Calculated properties

Q: What does hybrid DFT (HSE06) give for a neutral C antisite on the N site in monoclinic Ti8C3N2 (space group C2/m) (supercell of 26 atoms)?
A: The density of states within about 0.4 eV of the Fermi level is 0.333 states/eV per atom.

Task: estimate the MS1 result for a neutral Cu antisite on the Se site (next to 3 Cu and 1 Ge) in tetragonal TiCu6GeSe8 (space group I-4m2) (vs. pure elements, 32 atoms/cell) (remark: doubtful: it includes the strain energy of another functional's geometry).
Answer: formation energy 2.2 eV

Q: What does PET-OMAD-S (machine-learned potential) give for a neutral Rh antisite on the vanadium site in hexagonal vanadium rhodium carbide (V2RhC) (space group P63/mmc) (vs. pure elements, 32 atoms/cell)?
A: The formation energy is 1.9 eV.

Task: estimate the EV93 result for a neutral Cu antisite on the Ga site in tetragonal Ta4CuGa intermetallic (space group P4/mcc) (supercell of 24 atoms).
Answer: density of states within about 0.4 eV of the Fermi level 0.747 states/eV per atom

Task: estimate the vdW-DF2 result for Nb-site Ta in α-NbPd3 (sublattice concentration 1/9).
Answer: density of states within about 0.4 eV of the Fermi level 0.525 states/eV per atom

Q: What does WC give for the neutral H interstitial in trigonal hafnium molybdenum arsenide (HfMoAs) (space group P31m) (vs. pure elements, 27 atoms/cell) (remark: doubtful: it includes the strain energy of another functional's geometry)?
A: The formation energy is -0.3 eV.

Q: What does DFT (PBEsol) give for cubic Fe4Si3Ge (space group Im-3m)?
A: The shear modulus (Hill average) is 98.96 GPa, the Young's modulus (Hill average) is 261.6 GPa, the highest zone-centre vibration of the computed cell is 380.3 cm⁻¹, the energy of mixing from FeSi and FeGe in the Pm-3m structure is 28.00 meV/atom, the Poisson's ratio (Hill average) is 0.322 and the longitudinal speed of sound in a polycrystal is 7.143 km/s.

Q: What does r²SCAN+rVV10 give for Bi substituting for Se in Cu3NbSeTe3 (space group R3m) (1 in 4) (remark: doubtful: it includes the strain energy of another functional's geometry)?
A: The substitution energy is 2.4 eV.